First-principles data

[DFT (PBEsol)] monoclinic WP2, (100)-plane biaxial strain: +1.5%: softest optical mode frequency at q = 0 (negative if unstable) = 132.8 cm⁻¹